Calculated properties

With GGA-PBEsol, we obtain for HfZrSi2O8 [Amm2] (at 1.5 GPa) a V/N of 10.7 Å³/atom. Calculations on a nanosheet of BiP with GGA-PBE yield a calculated bandgap of 0.00 eV. Calculations on TaNb4C5 [P-6m2] with GGA-PBE yield a V/N of 11.6 Å³/atom. With PBE+U, we obtain for Fe3CuO2F6 [P21/c] a V/N of 11.9 Å³/atom. Calculations on NbVCN [P3m1] (+1.5% equibiaxial strain in (11-20)) with GGA-PBE yield an εzz (z normal to the (11-20) plane) of -0.877 %. With LDA (VWN), we obtain for RuPd2NiSi4 [Pm] (+1.2% uniaxial strain along [100]) a D(E) averaged from about 0.2 eV below to about 0.2 eV above EF of 0.246 states/eV per atom. Calculations on CsAgCl2 [Cmcm] with PET-MAD-S 1.6 (machine-learned potential) yield a ΔEf of -1.48 eV atom⁻¹. With DFT-LDA, we obtain for Nb2LiO5 [Cmcm] (constrained to the LiV2O5 lattice) a D(E) averaged from about 0.4 eV below to about 0.4 eV above EF of 0.236 states/eV per atom. Calculations on NbCl5 [I4/m] with PET-MAD-S 1.6 (machine-learned potential) (remark: doubtful: it includes the strain energy of another functional's geometry) yield a ΔEf of -1.41 eV atom⁻¹. As measured, NbCl5 (monoclinic, C2/m) has a formation enthalpy of -797.5 kJ/mol (298 K). Calculations on AlTlSb2 [P-4m2] (constrained to the InAlSb2 lattice) with GGA-PBE yield a calculated bandgap of 0.00 eV. With LAK, we obtain for Bi2PbHg [P4/mmm] (remark: doubtful: it includes the strain energy of another functional's geometry) a ΔEf of 0.36 eV atom⁻¹. With WC, we obtain for a sheet of CdI2 (+1.5% biaxial strain in its plane) an E_strained − E_unstrained of 2.692 meV/atom and an average in-plane stress (tensile positive) of 0.529 N/m. With optB86b-vdW, we obtain for B2 CoAl a bulk elastic modulus of 187 GPa. In experiments on it, the bulk modulus is 162 GPa (CsCl type). Calculations on MoW3S7Se [P3m1] (biaxially strained by +2% in the (0001) plane, cell otherwise fixed) with PBE+D3(BJ) yield a calculated Eg^dir of 0.793 eV. With GGA-PBE, we obtain for a nanosheet of MoTe2 (in-plane strain: -1%, biaxial) an electron affinity (EA) of 3.66 eV. With GGA-PBE, we obtain for W2N [P-31m] a ρ_calc of 16.93 g/cm³, a mean NN distance of 2.083 Å, a unit-cell edge length a of 5.181 Å, a length of lattice vector c of 4.831 Å and a mean bond length between the W site and its 3 nearest neighbours of 2.108 Å. Experiment gives W2N (cubic, Fm-3m) a density of 17.7 g/cm³. With r²SCAN+D3(BJ), we obtain for a nanosheet of Sb2SeTe2 (in-plane strain: +2.4%, biaxial) (remark: doubtful) a valence band maximum below the vacuum level of 5.21 eV. Calculations on Ca2MgPbGe2 [P-4m2] (P-4m2 order with 67% unlike pairs) with MACE-MPA-0 (machine-learned potential) yield an energy difference ΔE with respect to the P-4m2 arrangement having 100% dissimilar-atom pairs of 59.68 meV/atom. With optB88-vdW, we obtain for ZrNb5N6 [Cmmm] a V/N of 11.3 Å³/atom. Calculations on Ni2GeSi [Pmm2] with PBE+D2 yield a D(E) averaged from about 0.2 eV below to about 0.2 eV above EF of 0.321 states/eV per atom and a ⟨vF⟩ of 5.731 10⁵ m/s. With PBE+D3(BJ), we obtain for Sn2NbSe3Te3 [P3m1] (on the lattice of Sn2VSe3Te3) a mean NN distance of 2.770 Å and a mean bond length between the Nb site and its 6 nearest neighbours of 2.742 Å. With GGA-PBE, we obtain for HfZr2TiO8 [I-42m] a unit-cell edge length a of 5.057 Å, a length of lattice vector c of 10.52 Å, a ρ_calc of 6.626 g/cm³ and a mean NN distance of 1.987 Å. Calculations on CuTa [P63/mmc] with vdW-DF2 yield a V/N of 17.4 Å³/atom. With r²SCAN, we obtain for WSnO5 [Cm] (+0.75% equibiaxial strain in (001)) (remark: doubtful) a hole effective mass (harmonic mean over directions) of 5.600 m_0.